Calculated properties

## strontium dialuminate (space group P6₃/m)
HSE06 with spin-orbit coupling where it matters, at 300 K results
electron density-of-states effective mass (HSE06): 0.46 m_0